Calculated properties

Si(111) capped by a monolayer of H, one on each topmost Si, etch step H2O2(g) → H2O (near the surface, with no covalent bond to it) + O (on its neighbour Si and the site's own Si), with the surface's Si-Si (the named bond) parted (the first reaction of H2O2 near the Si-Si back bond of (*Si)2Si(OH)2; once the site has reacted with 1 H2O), cell area 1.15 nm² by RPBE//r2SCAN+rVV10 (remark: not checked against measurements) → adsorption energy before reaction (negative if bound) -0.19 eV, reaction energy (from the separated reactants to the product) -4.56 eV
hydroxylated α-cristobalite SiO2(101) with 4.9 single silanols per nm², reaction O-H* + Sn(tBu)(NMe2)3 → O-Sn(tBu)(NMe2)2* + HNMe2 (first ligand exchange), surface supercell of 1.63 nm² by RPBE//r2SCAN+rVV10 (remark: not checked against measurements) → adsorption energy before reaction (negative if bound) -0.02 eV, reaction energy (from the separated reactants to the separated products) -0.65 eV, reaction energy (from the separated reactants to the separated products, at the best site found) -0.60 eV, reaction energy (from the separated reactants to the adsorbed products, before desorption) 0.05 eV, desorption energy of the gaseous product -0.71 eV
H-precovered Si0.5Ge0.5(001)-(2×1), reaction site excepted, reaction SiHCl3(g) → SiHCl2* + Cl* (dissociative adsorption) at the two atoms of one dimer (bare Si and bare Si), surface supercell of 2.46 nm² by HSE06-D3(BJ)//r2SCAN+rVV10 (remark: not checked against measurements; one random arrangement of the alloy) → adsorption energy before reaction (negative if bound) -0.59 eV, reaction energy (from the separated reactants to the product) -2.64 eV